At the PET-OMat-S (machine-learned potential) level, CoAg2SnSe4 in I-4 (remark: not the ground state) shows a shear modulus (Hill average) of 16.39 GPa, a Young's modulus (Hill average) of 44.67 GPa, an elastic constant C11 of 67.99 GPa, an elastic constant C12 of 48.39 GPa, an elastic constant C13 of 47.27 GPa and an elastic constant C33 of 66.09 GPa.